According to PBEsol, Al3Ga5N5P3 (P3m1) has a density of states within about 0.4 eV of the Fermi level of 0.068 states/eV per atom.
According to HSEsol, a neutral vacant Li site in I5Li2Mn (Cm) (32-atom supercell) has a calculated widest gap near the Fermi level of 1.803 eV, a net spin moment of the cell of 17 μB and a largest spin moment on one atom of 4.166 μB.
According to r2SCAN+rVV10, the Ir4Ni5 (110) surface (I4/mmm) (thickness t = 11.0 Å) has a work function of 5.3 eV.
At the WC level, ordered Hf0.5Zr0.5Si2 (P-1) (remark: doubtful: it includes the strain energy of another functional's geometry) shows an energy of formation of -0.7 eV per atom.
According to PBEsol, the ClEuF (100) surface (P4/nmm) (thickness t = 10.1 Å) has a mean distance to the nearest neighbour of 2.578 Å, a distance between the film's outermost nuclei of 8.329 Å and a shortest distance between two atoms of 2.342 Å.
At the HSE06 level, the Ni4PdS8 (001) surface (F-43m) (thickness t = 4.7 Å) shows an ionization potential of 5.9 eV.
According to HSE06, the Ba4Cl4Si (001) surface (C2/m) (thickness t = 9.7 Å) has a mean distance to the nearest neighbour of 3.132 Å, a distance between the film's outermost nuclei of 7.535 Å and a shortest distance between two atoms of 3.053 Å.
According to PBEsol, a (010) slab of BeTe2Zn (thickness ≈ 8 Å, indexed as {11-20} in the underlying hexagonal cell, S substituted for the outermost Te) has an electron affinity of 3.3 eV.